Calculated properties

Within PET-OMAD-S (machine-learned potential), the (001) surface of ordered Sc₀.₈In₀.₂N [I4/m] (9.1 Å thin film) is found to have a surface energy of 1.18 J/m2.